DFT results

Task: estimate the r2SCAN on HSE06 geometries result for Be on Si's site next to N on C's site in 4H-SiC (P63mc) (4H polytype, charge 0, spin 1/2, on the hexagonal site of C and the hexagonal site of Si, about Cs symmetry, nucleus: Si with 4 C at 1.86 to 1.89 Å, 1.86 Å from the atom with the most spin).
Answer: net spin within the atom's Voronoi cell -0.001 electrons